Computed values

According to GGA-PBEsol, AuSn3Sb2 (I4/mmm) has an electronic density of states near the Fermi level (within about 0.4 eV) of 0.459 states/eV per atom.
According to r2SCAN+D3(BJ), Hf₃NbS₈ (P-3m1) has an electronic density of states near the Fermi level (within about 0.4 eV) of 0.203 states/eV per atom.